* Ni<sub>5</sub>Cu<sub>6</sub> [C2/m, monoclinic]: DFT (r2SCAN) (remark: doubtful: it includes the strain energy of another functional's geometry) ΔH<sub>f</sub> 0.05 eV atom⁻¹
* HfZr<sub>3</sub>Ti<sub>4</sub>As<sub>4</sub> [Amm2, orthorhombic]: hybrid DFT (HSE06) ΔH<sub>f</sub> -1.11 eV atom⁻¹